Calculations on Zr3Nb6Ge2C7 in P-3m1 with r2SCAN yield a net moment of 0.00 μB per atom.